At the r2SCAN+rVV10 level, the reaction Si-O + CH3OH → Si-OCH3 + H-O of one molecule with one Si-O bond in amorphous HfSiO4 (at one 1.6 Å bond picked for a low transition state, with the attacked Si bonded to 4 O, and the leaving O to 2 Si at an angle of 130° to the bond, in the product) (remark: a learned potential made the glass; the molecule splits at another bond first; the attacked bond doesn't fully break) shows a Si···O separation of the attacked centre and the leaving atom of 1.87 Å, a distance of the molecule's oxygen atom from the attacked silicon atom of 1.63 Å, a d(O_molecule–H_transferred) of 2.85 Å and a distance between the leaving O and the transferred H of 1.00 Å.

According to HSE06, interstitial H in non-crystalline In-Mg oxide of metal ratio In:Mg = 5:1 (averaged over samples, E_F at the CBM, relative to ½H2) (remark: a learned potential made the glass; the activation energy is too high, to judge by measurements on In-Ga-Zn oxides) has an E_form,min + E_mig (long-range), charge +1 of -0.15 eV.

According to r2SCAN on r2SCAN+rVV10 geometries, a free-standing fluorite (Fm-3m) CeO2(111) slab with 6 cation layers (clean surface, 1×2 supercell) (remark: not checked against measurements) has a specific surface energy (mean of both faces) of 0.84 J m⁻², an energy above bulk fluorite (Fm-3m) of 223.4 meV per cation and an unsigned vacuum potential jump ΔV_vac between opposite faces of 0.00 eV.

At the r2SCAN+rVV10 on rescaled rev-vdW-DF2 geometries level, inward diffusion of O at the Si-terminated tetragonal MoSi2(112) surface (the most weakly bound atom of an adsorbed layer of 9.7 O atoms/nm² (8 per cell), with the others left on the surface, from its most stable site on the surface to that up to 2.15 Å deep) (remark: not checked against measurements; the layer reconstructs the surface, and other reconstructions may be lower; metastable, as a structure with another adatom moved lies lower) shows an overall energy barrier without zero-point correction of 1.52 eV.

At the PBEsol on rescaled r2SCAN geometries level, a free-standing [100] NW (diameter 1.01 nm) of cubic TaC [No. 225] (32 atoms/cell, cell formula Ta16C16, 300 K, I ∥ wire axis) (remark: not checked against measurements) shows a ballistic conductance at E − E_F = -0.2 eV of 8.75 G₀, a ballistic conductance at E − E_F = -0.1 eV of 9.56 G₀, a ballistic conductance at E − E_F = +0.1 eV of 9.99 G₀ and a ballistic conductance at E − E_F = +0.2 eV of 9.85 G₀.

At the HSE06 on r2SCAN geometries level, a Ga atom (bonded to 4 O; 3.85 Å from the defect) at an O vacancy with one H 4.2 Å away (charge -1; as H on metal; the missing O was bonded to 4 Zn; the metals nearest to the vacant site are Zn at 1.5 Å, Zn at 1.7 Å, In at 2.1 Å, Zn at 2.7 Å and Zn at 3.3 Å) in non-crystalline In–Ga–Zn oxide with [In]:[Ga]:[Zn] = 1:1:4 (remark: such values missed their lab check; a learned potential made the glass; it may ionize in a larger cell; metals trap two of the electrons, and in HSE06 such forms are almost never as stable as charge +1) shows a nuclear quadrupole coupling constant C_Q of ⁷¹Ga of -14.5 MHz.

According to ωB97M-V/SMD//B3LYP-D4, B-O bond breaking in the BSG model anion [B(OH)3-OSiH3]⁻ by HF in aqueous solution (dissociative reaction path, 1 M etchant, 3 added explicit waters) (remark: this method missed its lab check) has a contribution of the gas-phase electronic energy to Δ‡G at T = 25 °C of 69.0 kJ/mol, a continuum solvation correction ΔΔG_solv to the free-energy barrier at 25 °C of -35.4 kJ/mol, a ZPE correction to the activation free energy at 25 °C of -4.1 kJ/mol, a thermal contribution to the activation enthalpy (excluding zero-point energy) at 25 °C of -0.9 kJ/mol and an activation entropy term −TΔS‡ at 25 °C of 4.2 kJ/mol.

At the r2SCAN+rVV10 level, a shorted metal-ferroelectric-metal structure of Pca2_1 ZrO2(111) with Ru(0001) as top and bottom electrodes (6 cation planes thick, hcp Ru strained to fit the film, abrupt single-domain model, polarization counted from cubic fluorite, with 1/2 N added for each outermost cation at its top interface, polarized toward the top interface, at the interface that the polarization points toward) (remark: not checked against measurements) shows a greatest out-of-plane protrusion of the film's O atoms past its interfacial cation layer of 0.97 Å.

According to HSE06, boron at the aluminum position (B(Al)) in monoclinic ordered Ga0.125Al0.875N [No. 8] (ordered compound, not a random alloy, Wyckoff site 4b, 4 × N at d_avg = 1.89 Å) has an emission linewidth at 300 K for electron capture by the +1 charge state of 0.74 eV.

At the RPBE-D3//r2SCAN+rVV10 level, CHF3 on GaN(0001) with 75% of top Ga sites capped by OH and 25% by H2O (non-dissociative adsorption, θ = 0.95 nm⁻²) (remark: not checked against measurements; the slab has an unscreened polarization field; the surface is metastable, as it has a lower form) shows an adsorption energy, negative when adsorption is favourable of -0.24 eV.

According to HSE06 ΔSCF on r2SCAN geometries, the nitrogen-cadmium pair (N(P)–Cd(In)) in ZB InP (charge -1, atom: N with 3 In at 2.20 to 2.21 Å and 1 Cd at 2.30 Å, part of the defect) (remark: such values missed their lab check; one k-point can split like atoms by about 0.3 eV) has a N 1s BE shift referenced to the nitrogen-on-phosphorus defect with charge 0 of -0.57 eV.

At the r2SCAN+rVV10 level, initially bare tetragonal SrTiO3(001), TiO2-ended, after replacing 5.0 O per nm² by S (1.21 nm² cell) (remark: a rebuilt layer, which a real surface needn't reach; from a provisional projection) shows a pre-modification mean ICOHP of the back bonds to O that survive, at surface Ti that becomes bonded to 1 added S of -4.83 eV and a bond-averaged ICOHP for intact back bonds from surface Ti with 1 added S to neighboring O, after modification of -5.22 eV.